## H₂CdO₂ in Cm, no. 8, biaxially strained by +2% in the (001) plane
PBEsol results
lowest zone-centre optic mode frequency (negative when imaginary): 71.66 cm-1
one-third of the trace of the high-frequency dielectric tensor: 3.633
n∞ (orientational average): 1.906
experiment: unstrained H2CdO2 (P-3m1): refractive index = 1.7 (at 589 nm, along c)

## intermetallic RuPdNi₂ in P4/mmm, no. 123, fixed MnPdNi₂ cell
r2SCAN results
remark: doubtful: the cells may be in different spin or electronic states, so their differences needn't come from the stated change
lowest zone-centre optic mode frequency (negative when imaginary): 131.8 cm-1

## iridium aluminum sulfide (IrAlS) in Pmn2₁, no. 31
SOGGA results
lowest zone-centre optic mode frequency (negative when imaginary): 91.80 cm-1

## Zn₅S₂Se₂Te in R3m, no. 160
Stillinger-Weber (force field) results
lowest zone-centre optic mode frequency (negative when imaginary): 46.76 cm-1

## Mg₂SiTe₄ in I4̄2m, no. 121
PBEsol results
lowest zone-centre optic mode frequency (negative when imaginary): 42.89 cm-1
one-third of the trace of the high-frequency dielectric tensor: 6.765
n∞ (orientational average): 2.601
signed birefringence (nε − nω): -0.017

## YCo2BSi in I4mm
SevenNet-l3i5 (machine-learned potential) results
lowest zone-centre optic mode frequency (negative when imaginary): 143.2 cm-1

## intermetallic NbFePtPd in I4̄m2, no. 119, fixed VFePtPd cell
PBEsol results
lowest zone-centre optic mode frequency (negative when imaginary): 169.0 cm-1

## potassium aluminum sulfide (KAlS₂) in I4̄m2, no. 119
PET-MAD-S 1.6 (machine-learned potential) results
lowest zone-centre optic mode frequency (negative when imaginary): 110.6 cm-1
direction-averaged lattice contribution to the thermal conductivity at 300 K: 6.164 W/m-K
κph(300 K) perpendicular to the c axis: 8.098 W/m-K
lattice thermal conductivity in the c direction at 300 K: 2.296 W/m-K
average κL at 300 K (isotopically pure): 6.257 W/m-K